r²SCAN+rVV10 run on Sr3EuCl8 in I4/mmm finished: √⟨u²⟩ per Cartesian component for Sr at 298 K = 0.114 angstrom, √⟨u²⟩ per Cartesian component for Eu at 298 K = 0.115 angstrom, √⟨u²⟩ per Cartesian component for Cl at 298 K = 0.123 angstrom
HSE06+SOC run on PdPb₂Br₆ in No. 14, hole carriers finished: 300 K Seebeck coefficient when doped to 1e+18 carriers per cubic centimeter = 642 μV/K, 300 K Seebeck coefficient when doped to 1e+19 carriers per cubic centimeter = 443 μV/K, 300 K Seebeck coefficient when doped to 1e+20 carriers per cubic centimeter = 246 μV/K, 300 K Seebeck coefficient when doped to 1e+21 carriers per cubic centimeter = 69 μV/K
HSE06+SOC run on CsLuCdTe3 in Cmcm finished: S_undoped(900 K) = -109 μV/K
r2SCAN meta-GGA run on Sc₂Se₂O₁₀Te in No. 14 finished: Sc a-axis RMS displacement at 298 K = 0.079 angstrom, RMS atomic displacement (Sc, b axis, 298 K) = 0.087 angstrom, 298 K rms displacement ⟨u_c²⟩^(1/2) of scandium atoms = 0.100 angstrom, Te a-axis RMS displacement at 298 K = 0.083 angstrom, RMS atomic displacement (Te, b axis, 298 K) = 0.084 angstrom, 298 K rms displacement ⟨u_c²⟩^(1/2) of tellurium atoms = 0.091 angstrom